First-principles data

Boltzmann equation in PET-MAD, on a structure that the potential relaxed and DFT didn't run on tetragonal BaGeNa₂Te₄ [I4̄2d, #122], temperature: 300 finished: MLIP-BTE ⟨κ_lat⟩ at 300 K = 0.54 W/m·K, κ_L along the highest-κ_L direction (BTE, MLIP, 300 K) = 0.73 W/m·K, min. principal κ_L (300 K, BTE, MLIP) = 0.45 W/m·K, max/min LTC anisotropy at 300 K (MLIP-BTE) = 1.63, isotopically pure mean κ_L at 300 K (MLIP, BTE) = 0.55 W/m·K, mean ratio of phonon linewidth to phonon frequency at 300 K from the Boltzmann equation with MLIP force constants = 5.1 %